Task: estimate the r2SCAN+rVV10 result for a free-standing (011) slab of polar orthorhombic (Pca21) HfO2 with 8 cation layers (polar axis along c, 1×2 cell, OH⁻ added to the positive face and H⁺ to the negative face, 3 of each per 74 Å² cell) (remark: the same calculation in HSE06 missed its lab check; it may have no barrier to the lower form; sensitive to the arrangement of H; only metastable; the k-mesh can miss a band edge).
Answer: bulk-referenced IP on the positive side of the polarization 6.90 eV and E_vac − E_VBM(bulk) at the negative polar surface 6.73 eV

Task: estimate the PBE0-D3(BJ)/SMD//B3LYP-D4 with no outer waters result for the aqueous half-reaction [TiOCl3(OH)]²⁻ + H2O + H⁺ + e⁻ ⇌ [TiCl3(OH)2(H2O)]²⁻ (remark: the same calculation in ωB97M-V/SMD missed its lab check; the method's mean absolute error on like measurements is 0.38 V).
Answer: standard reduction potential on the SHE scale -0.39 V

Task: estimate the r2SCAN+rVV10 on rev-vdW-DF2 geometries result for an ordered monolayer of the sulfonic acid C4H10O3S (R-SO3H → RSO3* + H*, R = butyl, H* on a surface anion) on bare tetragonal SrTiO3(001), TiO2-ended (remark: not checked against measurements; a small difference, which magnifies errors).
Answer: differential reaction energy per molecule from 2.20 to 3.30 molecules/nm² (negative = favorable) -3.4 eV and differential reaction energy per molecule from 3.30 to 4.95 molecules/nm² (negative = favorable) -1.0 eV

Q: What does RPBE//rev-vdW-DF2 give for CHCF2 on the (100) surface of iridium (remark: the same calculation in rev-vdW-DF2 missed its lab check)?
A: The ΔE_form with CH4, HF and H2 gases as the energy reference is 3.68 eV.

Task: estimate the HSE06 on r2SCAN geometries result for Mo-doped Zn2SnO4 (P4122), 25% Mo_Sn, 3.1×10²¹ cm⁻³ (periodic dopants in charge state q = 0, undoped lattice parameters from r2SCAN, w/o SOC) (remark: not checked against measurements).
Answer: calculated mean energy of the majority-spin Mo d level in the gap above the valence band edge 1.79 eV, calculated low-energy edge of the majority-spin molybdenum d level in the forbidden gap, referenced to the valence band top 1.65 eV, calculated top of the spin-majority Mo d states within the gap relative to the valence band maximum 1.92 eV, fractional occupation of the majority-spin Mo d level within the gap 100 % and Mo character of the majority spin in-gap Mo d level 71 %

Q: What does PBEsol with a finer k-mesh on r2SCAN+rVV10 geometries give for a shorted capacitor of polar (Pca21) HfO2 (111) between Ru(0001) electrodes (6 cation planes thick, hcp Ru strained to fit the film, abrupt single-domain model, polarization counted from cubic fluorite, with 1/2 O removed and 1/2 F added for each outermost cation at its top interface, polarized toward the top interface) (remark: the same calculation in HSE06 missed its lab check)?
A: The n-type SBH (polarization away from the interface) is 1.80 eV, the electron barrier height for polarization directed toward the interface is 1.90 eV, the hole barrier height for polarization directed away from the interface is 2.54 eV and the hole injection barrier at the electrode to which the polarization points is 2.44 eV.

Task: estimate the PW6B95-D3(BJ)//ωB97X-D3(BJ) result for an intermediate of the gas-phase ligand exchange Hf(N(CH3)2)4 + AlCl3 → Hf(N(CH3)2)3Cl + Al(N(CH3)2)Cl2 (on the singlet surface, new bonds made with the old ones still present) (remark: not checked against measurements).
Answer: ΔH_298 with respect to the isolated reactants -217.1 kJ mol⁻¹

Q: What does HSE06+rVV10 on r2SCAN+rVV10 geometries give for one Ca atom on an unsupported 1H-MoS2 monolayer in which a single Mo is replaced with Re (remark: not checked against measurements)?
A: The penetration barrier through the sheet from the landing site is 5.43 eV.

Task: estimate the harmonic transition-state theory on optB88-vdW//rev-vdW-DF2 result for the elementary step *HF → *F + *H on Rh(100) (remark: the same calculation in rev-vdW-DF2 missed its lab check on barriers).
Answer: log10(kf/s⁻¹) at 200 °C 8.6, log10(kf/s⁻¹) at 300 °C 9.1, log10(kf/s⁻¹) at 400 °C 9.5, common logarithm of the rate constant of the back reaction in s⁻¹ per site, at 300 °C and unit coverages 6.1 and log10 of the reaction probability per gas-surface collision at 300 °C -2.4

Task: estimate the HSE06 on r2SCAN geometries result for cubic SrTiO3 (Pm-3m) with La on 6.25% of the Sr sites (1.0×10²¹ cm⁻³) (periodic array of neutral dopants, at the undoped r2SCAN lattice, no spin-orbit coupling) (remark: not checked against measurements; forms that distort the whole host were lower).
Answer: Fermi energy measured from the bottom of the conduction band in the dopant-free host with as many added electrons and a uniform neutralizing background 0.178 eV

Task: estimate the DFT (r2SCAN) result for As solute at the CSL-matched Cu(111)‖Ru(0001) interface (Γ = 1/0.72 atoms/nm², 13:12 interface supercell, twisted by 16.1°, Ru lattice strained -2.7% and -2.7%) (remark: not checked against measurements; an idealized interface, with no sites tried inside the Ru; the conductor would break within itself first).
Answer: energy of segregation to the free ruthenium fracture surface from substitutional solution in bulk copper (negative when exothermic) -2.09 eV

Task: estimate the harmonic transition-state theory on rev-vdW-DF2 result for the reaction CO2* → CO* + O* on Ni-terminated δ-Ni2Si(100) (axes b < a < c) precovered with 5.7 CO per nm² (A = 1.05 nm²) (remark: this method missed its lab check on clean surfaces' barriers; the layer rearranges into a higher form than its reference, and a lower one may exist).
Answer: log10(kf/s⁻¹) at 200 °C 4.6, log10(kf/s⁻¹) at 300 °C 5.8, log10(kf/s⁻¹) at 400 °C 6.5, common logarithm of the rate constant of the back reaction in s⁻¹ per site, at 300 °C and unit coverages 1.2 and decadic logarithm of the reactive sticking coefficient at 300 °C in the absence of blocking by the layer -6.2

Q: What does HISS give for F on O's site in amorphous InGaZnO4 (at an O site originally bonded to Ga at 1.89 Å, Zn at 2.07 Å, In at 2.13 Å, Zn at 2.15 Å) (remark: a learned potential made the glass; not checked against measurements; one site in one model)?
A: The Fermi level, counted upwards from the conduction band minimum, at which the ion takes two electrons and parts into a neutral O vacancy and a distant ion (charge +1) is 0.28 eV.

Task: estimate the LAK on r2SCAN geometries result for an O atom (neighbours Ga at 1.80 Å (which has 4 O), Ga at 1.89 Å (3 O), Zn at 1.94 Å (4 O); 3.0 Å from the defect) at an O vacancy (charge 0; the missing O was bonded to 1 In, 1 Ga and 1 Zn; nearest metals Zn at 1.5 Å, Ga at 1.7 Å, In at 2.5 Å, In at 3.1 Å and Ga at 3.4 Å) in amorphous phase of In-Ga-Zn-O with 3:2:1 cation stoichiometry (remark: such values missed their lab check; a learned potential made the glass).
Answer: ¹⁷O QCC (C_Q) 4.86 MHz and EFG asymmetry parameter η 0.36

Q: What does HSE06-D3(BJ)//r2SCAN+rVV10 give for the reaction Si2Cl6(g) → SiCl3* + SiCl3* (dissociative adsorption) at two neighbouring rebonded atoms at a step's foot (bare Si and bare Si) on H-covered Si(001)-(2×1) with rebonded SB step edges, apart from the reacting sites (surface supercell of 4.73 nm²) (remark: not checked against measurements)?
A: The adsorption energy prior to reaction, negative for binding is -1.66 eV and the ΔE_rxn from the separated reactants to the product is -3.50 eV.

Task: estimate the DFT (r2SCAN) result for the recoil ejection of O from the surface of reconstructed bare β-Ga2O3(010) (T = 0 K, cell area A = 1.37 nm², outward recoil ⊥ surface, O bound to 3 substrate Ga atoms, height −1.53 Å relative to the topmost atom).
Answer: average O-Ga bond length to the surface before the kick 1.91 angstrom, Bader charge on the kicked O atom before the kick -1.28 e and average net atomic charge (Bader) per Ga atom bonded to it before the recoil is applied 1.88 e